1. Al2LiMg3Zn6 (R3m): r2SCAN calculated band gap E_g 0.00 eV
2. LiGaSeS (I212121): vdW-DF3-opt2 calculated band gap E_g 2.40 eV
3. MgCd2HgSe4 (I-42m), +1.2% biaxial strain in the (001) plane: HSE06 calculated band gap E_g 1.48 eV
4. NbWMo4 (Cmmm): r2SCAN+rVV10 calculated band gap E_g 0.00 eV
5. OZr2 (Pnnm): LDA calculated band gap E_g 0.00 eV
6. HfPt2Se8Sn (P2/m), +2.4% uniaxial strain along [100]: r2SCAN+D3(BJ) calculated band gap E_g 0.38 eV
7. Ga3InP4 (R3m), on the lattice of InGa3As4: HISS calculated band gap E_g 1.59 eV
8. CMgScSnTi (Pmmm), +2.25% uniaxial strain along [010]: HSE03 calculated band gap E_g 0.00 eV
9. Ag4ScTa3 (I4mm): PBEsol calculated band gap E_g 0.00 eV
10. IrCoCuAl3 (P4mm): LAK calculated band gap E_g 0.00 eV
11. CuInPtSc (F-43m), on the lattice of ScPtPdIn: HSE12 calculated band gap E_g 0.00 eV
12. SiSn (Imm2): HSE06 calculated band gap E_g 0.41 eV